Calculated properties

With r²SCAN+rVV10 shifted to the HSE06 gap, we obtain for triclinic C28H30N4O14S2 [P-1] a n(0) of 1.73, an ε∞ of 3.00, a refractive index at a wavelength of 589 nm of 1.77, a long-wavelength refractive-index anisotropy of 0.274, a double refraction for 589 nm light of 0.311 and a constringence of 24.
Calculations on monoclinic FeMgNd2O6 [P21/c] with r²SCAN+U yield a m*_DOS (electrons) of 7.5 m₀, an electron effective density of states (Nc) at 300 K of 5.1e+20 cm⁻³, a gap to the next-higher conduction band in the same spin channel of 0.00 eV, a hole eff. mass of 17 m₀, a density of states effective mass of holes of 16 m₀ and a valence-band effective DOS at 300 K of 1.7e+21 cm⁻³.
Calculations on LiIr [P-6m2] with r2SCAN meta-GGA yield an interband contribution to ε2 at 0.5 eV of 0.65, an interband contribution to ε2 at 0.75 eV of 2.9, an interband contribution to ε2 at 1 eV of 4.1, an interband contribution to ε2 at 1.25 eV of 4.6, an interband contribution to ε2 at 1.5 eV of 5.0 and an interband contribution to ε2 at 2 eV of 11.
With r²SCAN+rVV10, we obtain for tetragonal CuSrPS4 [I-4] an average QTAIM charge of Sr of 1.58 e, an average QTAIM charge of Cu of 0.55 e, an average QTAIM charge of P of 1.35 e and an average QTAIM charge of S of -0.87 e.
Calculations on rhombohedral Fe4CoMgO8 [R3m] with r²SCAN+U yield a hole effective mass in the ab plane of 2.0 m₀ and a c-axis hole effective mass of 2.2 m₀.
Calculations on rhombohedral Al3AgZr2 [R-3m] with r2SCAN meta-GGA yield a μ_0M_s of 0.17 T and a spin polarization of the density of states at the Fermi level of -25 %.
With r2SCAN meta-GGA, we obtain for monoclinic NpTl3Li2S6 [C2/m] a [101]-direction electron mass of 22 m₀ and a conduction-band effective mass along b of 44 m₀.
Calculations on Ti2Si [P63/mmc] with r2SCAN meta-GGA yield an EFG tensor eigenvalue Vzz for Si of 1.36 ×10²¹ V/m² and an EFG asymmetry parameter η at the Si site of 0.00.
Calculations on cubic InIrRuTi [F-43m] with r2SCAN meta-GGA yield an interband contribution to ε2 at 3 eV of 34 and an interband contribution to ε2 at 5 eV of 12.
With r2SCAN meta-GGA, we obtain for monoclinic Cu2Mg3Ca2 [C2/m] (remark: metallic, and in good metals electrons carry most of the heat) a bulk-to-shear modulus ratio of 1.88, a longitudinal elastic wave velocity (vl) of 4.94 km s⁻¹, a speed of sound (transverse waves) of 2.76 km s⁻¹, a Debye-averaged speed of sound of 3.07 km s⁻¹, a Debye temperature of 322 K and a minimum phonon thermal conductivity of 0.72 W/mK.
With r2SCAN meta-GGA, we obtain for tetragonal RuThSi3 [I4mm] a worst-axis ρ0λ of 22.1 ×10⁻¹⁶ Ω m².
With r2SCAN meta-GGA, we obtain for PdPt3B2 [Pm] a plasma frequency of 5.60 eV, a square root of the mean-square Fermi velocity of 8.58 ×10⁵ m/s, a ρλ of 13.6 ×10⁻¹⁶ Ω m², a ħω_p,min of 4.58 eV, a ħω_p (max) of 6.51 eV and a ρ0λ along the best axis of 9.94 ×10⁻¹⁶ Ω m².